When the transition state for N diffusion into Si-terminated NiSi₂(111) (the most weakly bound atom of an adsorbed layer of 5.9 N atoms/nm² (3 per cell), with the others left on the surface, between its most stable site up to 2.58 Å deep and that 2.58 to 5.16 Å deep) is calculated with rev-vdW-DF2 (remark: the layer reconstructs the surface, and other reconstructions may be lower; a whole plane shifted sideways, so it may depend on the slab's size), the z(N) − z(top atoms of clean surface) is -1.98 Å, the minimum N–Si interatomic distance is 1.71 Å, the minimum N–Ni interatomic distance is 2.03 Å, the distance between N and its nearest N neighbour in the adsorbed layer is 4.39 Å and the N Bader charge is -1.82 e.
We ran rev-vdW-DF2 on subsurface interstitial N under the stepped Ir(211) surface (the most weakly bound atom of an adsorbed layer of 9.6 N atoms/nm² (7 per cell), with the others left on the surface, most stable site 2.15 to 4.3 Å deep) and found that its z(N) − z(top atoms of clean surface) is -2.93 Å, its minimum N–Ir interatomic distance is 1.93 Å, its distance between N and its nearest N neighbour in the adsorbed layer is 4.35 Å and its N Bader charge is -0.81 e.
When a subsurface N interstitial in NiAl(110) (Al/Ni termination) (the most weakly bound atom of an adsorbed layer of 10.0 N atoms/nm² (7 per cell), with the others left on the surface, most stable site up to 2.15 Å deep) is calculated with rev-vdW-DF2 (remark: the layer reconstructs the surface, and other reconstructions may be lower), the z(N) − z(top atoms of clean surface) is -1.47 Å, the minimum N–Ni interatomic distance is 1.89 Å, the minimum N–Al interatomic distance is 1.94 Å, the distance between N and its nearest N neighbour in the adsorbed layer is 2.86 Å and the N Bader charge is -1.92 e.
We ran rev-vdW-DF2 on the N in-diffusion saddle point at the (100)-oriented Mo surface (the most weakly bound atom of an adsorbed layer of 5.0 N atoms/nm² (4 per cell), with the others left on the surface, between its most stable site up to 2.15 Å deep and that 2.15 to 4.3 Å deep) and found that its z(N) − z(top atoms of clean surface) is -2.27 Å, its minimum N–Mo interatomic distance is 1.93 Å, its distance between N and its nearest N neighbour in the adsorbed layer is 4.56 Å and its N Bader charge is -1.32 e.